First-principles data

## Bi$_{2}$MgHfO$_{6}$ in P2$_{1}$/c
r²SCAN results
rms displacement of Bi along the a axis at 298 K: 0.079 Å
rms vibrational amplitude of Bi in the b direction at 298 K: 0.082 Å
root-mean-square displacement of bismuth along the c axis at 298 K: 0.092 Å
rms displacement of Mg along the a axis at 298 K: 0.078 Å
rms vibrational amplitude of Mg in the b direction at 298 K: 0.080 Å
root-mean-square displacement of magnesium along the c axis at 298 K: 0.075 Å